DFT results

With DFT-PBEsol, we obtain for V4Pt5Au (101) (P4/mmm) (10.7 Å thick film) a net moment of 0.14 μB per atom.
With DFT-r2SCAN, we obtain for a substitutional germanium impurity at the gallium site in Ni2AuGa (P4/mmm) (1-in-8 replacement) (remark: doubtful: the average over energy may be far from the value at the Fermi level itself, and can even change the other way) a density of states within about 0.4 eV of the Fermi level of 0.446 states/eV per atom.
Calculations on a neutral titanium vacancy defect (site 3 of 3) in Ti5Co4Pd (P4/mmm) (relative to the pure elements, supercell of 40 atoms) with PET-OMat-S (machine-learned potential) yield a defect formation energy of 1.81 eV.
With DFT-PBEsol, we obtain for a neutral iron vacancy defect in CaFeSn3 (I4mm) (relative to the pure elements, supercell of 25 atoms) a defect formation energy of -0.34 eV.